Computed values

* TaNbO<sub>5</sub> (space group P2/m): DFT-PBE smallest first-neighbour distance of niobium 1.809 angstrom, longest Nb–neighbour distance in the first coordination sphere 2.082 angstrom
* TiNb<sub>2</sub>TaC<sub>4</sub> (space group P2/m): DFT-r2SCAN smallest first-neighbour distance of niobium 2.231 angstrom, longest Nb–neighbour distance in the first coordination sphere 2.244 angstrom
* Ta<sub>2</sub>NbSe<sub>2</sub>Te<sub>4</sub> (space group Cm): PBE+D3(BJ) smallest first-neighbour distance of niobium 2.555 angstrom, longest Nb–neighbour distance in the first coordination sphere 3.168 angstrom
* Hf<sub>3</sub>NbC<sub>2</sub>N<sub>2</sub> (space group Cm): DFT-PBE smallest first-neighbour distance of niobium 2.213 angstrom, longest Nb–neighbour distance in the first coordination sphere 2.335 angstrom
* YNbO<sub>4</sub> (space group P2<sub>1</sub>): DFT-PBEsol smallest first-neighbour distance of niobium 1.920 angstrom, longest Nb–neighbour distance in the first coordination sphere 2.178 angstrom
* Nb<sub>2</sub>MoVO<sub>8</sub> (space group Pm): DFT-PBEsol smallest first-neighbour distance of niobium 1.944 angstrom, longest Nb–neighbour distance in the first coordination sphere 2.070 angstrom
* BiNbSe<sub>4</sub> (space group P2/m): PBE+D3(BJ) smallest first-neighbour distance of niobium 2.576 angstrom, longest Nb–neighbour distance in the first coordination sphere 2.631 angstrom
* ZrTaNbN3 (space group C2/c): DFT-PBE smallest first-neighbour distance of niobium 2.221 angstrom, longest Nb–neighbour distance in the first coordination sphere 2.331 angstrom